Task: estimate the transition-state theory on ωB97M-V//r2SCAN+rVV10 result for tetrakis(dimethylamido)hafnium adsorbed on a full inhibitor layer of isopropanol (bound by iPrOH + OH* → C3H7O* + H2O; 5.0 per nm²), less one molecule per cell, on amorphous HfO₂ surface with an OH density of 6.7 nm⁻² (surface cell area 1.19 nm², p = 10 Pa) (remark: not checked against measurements; one patch of a glass that a learned potential made; with estimated vibrations).
Answer: log10 θ_eq of the intact molecule at 250 °C, neglecting reactions -8.3

Task: estimate the r2SCAN+rVV10 result for tris(cyclopentadienyl)lanthanum adsorbed on a full inhibitor layer of butanethiol (bound by BuSH → C4H9S* + ½ H2; 6.1 per nm²) on clean W(110) surface (simulation cell cross-section 1.48 nm²) (remark: not checked against measurements).
Answer: molecular adsorption energy (negative if bound) -0.62 eV